| crystal | case | functional | remark | result |
|---|---|---|---|---|
| monoclinic HfO2 | F_O-S_O complex, charge +1, on the O site with 3 Hf at 2.04 to 2.14 Å, atom: F with 3 Hf at 2.19 to 2.32 Å, 5 O at 2.47 to 2.71 Å and 1 S at 2.65 Å, part of the defect | r2SCAN | - | net Bader charge on F in the ground state -0.80 e |
| hydroxylated α-Al2O3(0001), with 15.3 bridging OH per nm² | F atom (in F4HMoO; bonded to Mo) of the adsorbed product of the step O-MoF5* + H2O → O-MoF4(OH)* + HF (earlier: MoF6 binds at O-H and loses F as HF), coverage 0.73 per nm² | r²SCAN on r²SCAN+rVV10 geometries | the product may have lower forms; less sure, as electrons probably drifted into a level that the hole pulls down | Bader charge of F with the core hole (hole charge included) 0.04 e; extra electrons in the adsorbate's Bader volumes with the core hole relative to the ground state (overestimate of charge transfer) 0.40 |
| (101)-oriented α-cristobalite SiO2 with a single-silanol surface concentration of 4.9 × 10¹⁴ cm⁻² | F atom (in C2H5F4W; bonded to W) of the adsorbed product of the step O-WF5* + BEt3 → O-WEtF4* + BEt2F (earlier: WF6 binds at O-H and loses F as HF), at a coverage of 0.61/nm² | r²SCAN on r²SCAN+rVV10 geometries | the product may have lower forms | net Bader charge of the fluorine atom in the ground state -0.59 e |
| Si(100)-(2×1):F with F–Si–Si–F dimers | surface F atom (bonded to Si, and to Al of the adsorbate; level with the adsorbate-free surface's top heavy atom) beside reacted AlMe3 (split into C2H6AlF (with F from the slab, on F) and CH3 (on Si)), at a coverage of 0.85/nm² | r²SCAN on r²SCAN+rVV10 geometries | other products may be lower | net Bader charge of the fluorine atom in the ground state -0.90 e; Bader charge of F with the core hole (hole charge included) -0.11 e |
| clean (110) surface of RuAl | F atom (in F5Mo; bonded to Mo, and to Ru of the surface) of reacted MoF6 (split into F5Mo (on Al and Ru) and F (on Al and Ru)), at a coverage of 1.00/nm² | r²SCAN on r²SCAN+rVV10 geometries | other products may be lower | net Bader charge of the fluorine atom in the ground state -0.63 e; Bader charge of F with the core hole (hole charge included) -0.02 e; extra electrons in the adsorbate's Bader volumes with the core hole relative to the ground state (overestimate of charge transfer) 0.66 |
| amorphous InGaZnO4 with 6.9 OH per nm² | F atom (bonded to Si, and to In of the surface) of intact adsorbed SiF4, coverage 0.86 per nm² | r²SCAN on r²SCAN+rVV10 geometries | one small patch, and a learned potential made the glass; the surface is metastable, as it has a lower form; a bond of the surface opens | net Bader charge of the fluorine atom in the ground state -0.83 e; Bader charge of F with the core hole (hole charge included) -0.06 e; extra electrons in the adsorbate's Bader volumes with the core hole relative to the ground state (overestimate of charge transfer) 0.18 |